Simulation summary

crystal & case & theory & remark & result \\
\hline
Si₂₈B₆P₄O₇₅ model of BPSG with three B and two P for every 14 Si & reaction Si-O + H2S → Si-SH + H-O of one molecule with one Si-O bond, at one 1.62 Å bond picked as typical, with the attacked Si bonded to 4 O, and the leaving O to 2 Si at an angle of 143° to the bond, at the transition state & r2SCAN+rVV10 & the glass is a bond-switching model & r(Si_attacked–O_leaving) 2.01 Å; distance between the attacked Si and the S of the molecule 2.26 Å; d(S_molecule–H_transferred) 2.03 Å; interatomic distance between the departing O and the migrating H 1.01 Å \\
OH-containing amorphous SiO₂ (OH/Si molar ratio 1/6, cell composition Si₃₆O₇₅H₆) & reaction Si-O + CH3OH → Si-OCH3 + H-O of one molecule with one Si-O bond, at one 1.64 Å bond picked as typical, with the attacked Si bonded to 4 O, and the leaving O to 2 Si at an angle of 132° to the bond, with the molecule beside it, before it reacts & r2SCAN+rVV10 & the glass is a bond-switching model & r(Si_attacked–O_leaving) 1.62 Å; distance between the attacked Si and the O of the molecule 5.93 Å; d(O_molecule–H_transferred) 0.97 Å; interatomic distance between the departing O and the migrating H 7.33 Å \\